First-principles data

1. bixbyite In2O3 in Ia-3, Be on In's site, in its lowest form at each charge: DD-r²SCAN (remark: not checked against measurements) relaxation volume at charge -1, Fermi level at the top of the valence band -5.7 Å3, relaxation volume (charge state -1, electron reservoir at the CBM) -11.4 Å3, lowest (most negative or least positive) strain derivative of the formation energy among defect orientations, (001) biaxial tension, charge state -1, Fermi level at the valence band maximum 38 meV/%, biaxial strain coefficient of the defect formation energy ((001) plane, tensile positive), highest value over all orientations, charge state -1, Fermi energy at the valence-band edge 98 meV/%, strain derivative of the defect formation energy for uniaxial stress along [110] (tensile strain positive), charge state -1, E_F at the VBM, minimum over defect orientations -25 meV/%, strain coefficient of the formation energy (tension positive) for uniaxial loading along [110] with free lateral relaxation, most positive over orientations, charge -1, Fermi level at E_V 92 meV/%
2. InGaZnO₄ (IGZO) in P2/m, Zn_Ga-N_O pair, Ga and Zn ordered in rows, charge +1, spin 1/2, on the O site with 2 Ga and 2 Zn at a mean 1.99 Å, about Cs symmetry, nucleus: Zn with 4 O at 1.91 to 2.01 Å, part of the defect, 3.16 Å from the atom with the most spin: r²SCAN on HSE06 geometries (remark: this charge is never the stable one; the isotropic part lacks core polarization) a_iso(⁶⁷Zn) -0.33 MHz, ⁶⁷Zn dipolar hyperfine coupling T (A∥ = a_iso + 2T) 0.09 MHz
3. CH₂NH* dissociation to CHNH* and H* on Mo/Si-terminated t-MoSi₂(110): optB88-vdW//rev-vdW-DF2 (remark: not checked against measurements) reaction energy for separately adsorbed reactants and products -0.06 eV
4. sphalerite zinc selenide, Mg_Zn center, charge state q = 0: HSE06 (partly with r²SCAN force constants) + T-matrix and Boltzmann transport (remark: the same calculation in r2SCAN missed its lab check) defect concentration at which κ_latt(300 K) is 10% below its defect-free value 1.3e+20 cm^-3
5. an O dangling bond (backed by two Hf) with added H near the interface of amorphous HfO2 on monolayer WSe2, 1.6 Å into the amorphous HfO2 from interface 1: HISS (remark: one site in one model; a lower structure may be missing; not checked against measurements) passivation reaction energy (negative if exothermic) exchanging atoms with H2 molecules (Fermi level at mid-gap of monolayer WSe2) -1.16 eV
6. the reaction CH3CH2CH2CH2* → CH3CH2CHCH2* + H* on Ir(211): rev-vdW-DF2 (remark: not checked against measurements) reaction energy for separately adsorbed reactants and products -0.81 eV
7. gas-phase reaction Ti(iBu)(OMe)3 → Ti(OMe)3 + iBu: CCSD(T)//PBE0-D3(BJ) bond dissociation enthalpy at 298 K 236.9 kJ mol⁻¹
8. reaction EtCpH* → (EtCp)* + H* on Al/Ni-terminated NiAl(110), EtCpH: 1-ethylcyclopentadiene: r²SCAN+rVV10//rev-vdW-DF2 (remark: not checked against measurements) reaction energy for separately adsorbed reactants and products -0.42 eV
9. isolated system of one neutral sodium atom and one neutral bromine atom, spin treatment: unrestricted, state: lowest found: scalar-relativistic r²SCAN expectation value of S² at a separation of 1.8 Å 0.00, expectation value of S² at a separation of 2 Å 0.00
10. amorphous HfO2 with 6.7 OH per nm², reaction [C6H5S]* + Hf(NMe2)4 → NMe2* + [C6H5S]Hf(NMe2)3 (Hf(NMe2)4 = tetrakis(dimethylamido)hafnium) at a full inhibitor layer of benzenethiol (bound by PhSH + OH* → C6H5S* + H2O; 4.2 per nm²), less one molecule per cell,, 1.19 nm² cell: optB88-vdW//r²SCAN+rVV10 (remark: not checked against measurements; one patch of a glass that a learned potential made) E(adsorbed products) − E(separated reactants) -1.02 eV
11. NbReSi in Ima2, DFT-r2SCAN optimised structure, c_0 < a_0 < b_0: LAK ballistic-limit conductance per cross-sectional area, current crossing the (001) plane 0.152 ×10¹⁵ S/m², ballistic-limit conductance per cross-sectional area, current crossing the (100) plane 0.185 ×10¹⁵ S/m², ballistic-limit conductance per cross-sectional area, current crossing the (010) plane 0.184 ×10¹⁵ S/m², ballistic-limit conductance per cross-sectional area, current crossing the (110) plane 0.188 ×10¹⁵ S/m², ballistic-limit conductance per cross-sectional area, current crossing the (101) plane 0.185 ×10¹⁵ S/m², ballistic-limit conductance per cross-sectional area, current crossing the (011) plane 0.167 ×10¹⁵ S/m²
12. cleavage of the Hf–O bond of the hafnium silicate cluster model HfF₃-OSi(OH)₃ by OH⁻ in water, 3 additional explicit water molecules, 1 M etchant, hydrolysis: ωB97M-V/SMD//B3LYP-D4 (remark: this method missed its lab check; includes the metal's uptake of water; the metal may hold too few waters; forms with a further bridge, which can be much lower, were left out) relative Gibbs energy of the pre-reactive complex (25 °C, separated reactants as zero) -142.3 kJ mol⁻¹, ΔG of the product complex vs. separated reactants (25 °C) -126.5 kJ mol⁻¹
13. gas-phase ion-pair formation e⁻ + MeSO3H → SO2(OH)⁻ + CH3⁺ + e⁻, parent molecule: methanesulfonic acid: r²SCAN-D4//ωB97X-D3(BJ) (remark: not checked against measurements) thermochemical threshold at 0 K 10.12 eV
14. SiBr₂ adsorbate on (021)-oriented C49 TiSi₂ terminated by its Si plane (lattice constants a < c < b): r²SCAN+rVV10//rev-vdW-DF2 (remark: the same calculation in rev-vdW-DF2 missed its lab check on binding energies; some starts fell apart, so it may be short-lived) harmonic-oscillator adsorption free energy at 10 Pa, 200 °C -1.21 eV, harmonic-oscillator adsorption free energy at 10 Pa, 300 °C -0.95 eV, harmonic-oscillator adsorption free energy at 10 Pa, 400 °C -0.69 eV
15. InMe3 adsorbed on bare Si(100), with buckled dimers (p(2×2)), coverage 0.85 per nm², reacted: split into InCH3 (on Si) and 2 × CH3 (on Si), 2 In-C bonds opened: ωB97M-V//r²SCAN+rVV10 (remark: the same calculation in r2SCAN+rVV10 missed its lab check; other products may be lower) adsorption energy with surface reaction, referenced to the gas-phase molecule (exothermic negative) -5.01 eV
16. a-In–Ga–Zn–O with cation ratio In:Ga:Zn = 4:2:3, O atom (bonded to 2 In, 1 Ga and 1 Zn; 2.70 Å from the defect) at interstitial H (charge -1; as H on metal; nearest metals Zn at 1.7 Å, In at 2.0 Å, Ga at 2.5 Å, Zn at 3.0 Å and In at 3.1 Å): r2SCAN meta-GGA (remark: such values missed their lab check; a learned potential made the glass; usually not the lowest form at this charge; includes a lasting rearrangement of the glass) ¹⁷O NMR quadrupolar coupling parameter C_Q -2.72 MHz, EFG tensor asymmetry 0.68
17. gas-phase dissociative electron attachment e⁻ + MeCpH → C5H5⁻ (SMILES [C]1=CC=CC1) + CH3, parent molecule: 1-methylcyclopentadiene: CCSD(T)//ωB97X-D3(BJ) (remark: not checked against measurements) thermochemical threshold at 0 K 3.33 eV
18. single Mo adatom on Ta(110) with Cr in a quarter of its top layer: transition-state theory on r²SCAN+rVV10 with PBEsol's prefactor (remark: not checked against measurements; the added element's arrangement is assumed; the prefactor is assumed, and may be tenfold off) exchange frequency per pathway with a surface atom at 25 °C 7.7e-08 s⁻¹, exchange frequency per pathway with a surface atom at 100 °C 0.00064 s⁻¹, exchange frequency per pathway with a surface atom at 250 °C 19 s⁻¹, exchange frequency per pathway with a surface atom at 400 °C 5500 s⁻¹
19. wurtzite GaN with Y on 25% of the cation sites, stress-free, one quasi-random Ga36Y12N48 cell, uniform polarization reversal through the layered hexagonal structure: DFT-LDA (remark: the same calculation in r2SCAN+rVV10 missed its lab check; real films switch at far lower fields) E_c (intrinsic, max. path slope, forward) 27.5 MV/cm, backward-switching intrinsic E_c, from the steepest gradient of the energy–polarization path 25.8 MV/cm
20. clean Mo(110) surface, C atom (in C2H5Zn; bonded to 3 H and C) of the adsorbed product of the step ZnEt2 → ZnEt* + Et*, surface coverage 0.89 nm⁻²: r²SCAN ΔSCF on r²SCAN+rVV10 geometries (remark: not checked against measurements; the product may have lower forms; a charge-transfer final state, so the main line may lie higher) C 1s binding energy plus adsorbate-free surface work function, minus the 1s binding energy of C bonded to 3 H and C in gaseous diethylzinc -1.40 eV, final-state (screening) part of the C 1s shift (relative to C bonded to 3 H and C in gaseous ZnEt2, after adding the adsorbate-free surface's work function) -1.91 eV
21. 4H-silicon carbide, Irᵢ center, total magnetization (μB): 0 for q = +3, 1 for q = +2: r²SCAN + one-dimensional multiphonon theory with HSE06 coupling (remark: one charge is never the lowest (negative U); the carrier changes its orbital on the way; from an extrapolated curve; other routes probably dominate; depends on where the coupling is taken; such values missed their lab check badly, and real capture can be far faster) electron-capture cross section of the +3 charge state at 300 K, direct multiphonon process 2.5e-20 cm²
22. B-doped wurtzite AlN with B on 2.08% of cation sites, no applied stress, one quasirandom Al₄₇BN₄₈ supercell, single-domain homogeneous reversal by way of the h-BN-type structure: r²SCAN+rVV10 (remark: not checked against measurements) barrier height for polarization switching 238.8 meV per formula unit, energy of the switched state relative to the initial state, with the dopant sites unchanged 0.0 meV per formula unit
23. one absorbed water molecule (undissociated or split into a hydroxyl pair) in an amorphous oxide with cation ratio In:Ga:Zn = 10:1:1, mean over sites beside voids, Fermi level at the conduction band minimum, against water vapour: HSE06 hybrid DFT (remark: a learned potential made the glass; not checked against measurements, and a related check on crystals missed; without dispersion) formation energy (charge 0, as two hydroxyls) -1.20 eV, formation energy (charge 0, as a whole molecule) -0.48 eV
24. the gas-phase dissociative ionization e⁻ + TaHCl2 → TaHCl + Cl⁺ + 2 e⁻: ωB97M-V//ωB97X-D3(BJ) (remark: not checked against measurements; a ground state's spin is unsure) thermochemical threshold at 0 K 18.29 eV